Crystal; Space group; System; Theory; Remark; Result
MoSeTe; P-3m1, no. 164; -2.4% biaxial strain in the (0001) plane; DFT-LDA; -; volume 21 Å³ per atom
B2 RuSc; -; -3.6% uniaxial strain along [001]; WC; -; lowest optical phonon at the zone centre (negative if imaginary) 218.0 cm⁻¹
ordered FeCo₂In₀.₅Al₀.₅; R-3m, no. 166; +2.4% biaxial strain in the (0001) plane; GGA-PBE; doubtful; "density of states within about 0.2 eV of the Fermi level 0.331 states/eV per atom; spin polarisation near the Fermi level 31.59 %"
gamma-BeLi₂SiO₄; -; -; GGA-PBEsol; -; longest distance from Si to its first shell of neighbours 1.649 Å
MoVLa₂N₄; P-6m2, no. 187; -; GGA-PBEsol; -; energy of formation -1.0 eV per atom
Ge2SSe; -; sheet, +1.2% biaxial strain in its plane; revPBE; doubtful: it relaxed to a cell whose proportions differ from the given one's by over 8%; ionization potential 5.1 eV
ilmenite-type SnMgO₃; R-3, no. 148; -0.5% biaxial strain in the (0001) plane; rigid-ion Morse (force field); -; volume 11 Å³ per atom
PbGeCSi; Pm; +1% biaxial strain in the (001) plane; GGA-PBEsol; -; "longest distance from Ge to its first shell of neighbours 2.500 Å; strain normal to the (001) plane -0.311 %"